Formula & Case & Method & Remark & Conductivity effective mass of the undoped host with an equal electron concentration in jellium [m_0] & Unscreened Drude plasma energy with the dopants replaced by jellium at the same free-electron density [eV] \\
\hline
GaP (F-43m) with Te replacing 1.56% of the P atoms (3.9×10²⁰ cm⁻³) & periodic dopants in charge state q = 0, undoped lattice parameters from r2SCAN, w/o SOC & r²SCAN & the same calculation in HSE06 missed its lab check; the sampled k-points may miss some valleys & 0.396 & 1.16 \\